Q: What does rev-vdW-DF2 give for Hf(NH)F(a) → Hf(NH)(a) + F(a) on HfN(100)-Hf/N?
A: The Hf-F distance in the transition state (breaking bond) is 3.52 Å, the magnitude of the transition state's imaginary frequency (rigid slab) is 105 cm-1, the net Bader charge on the adsorbate in the transition state is -0.97 e and the zero-point correction to the forward barrier is -0.03 eV.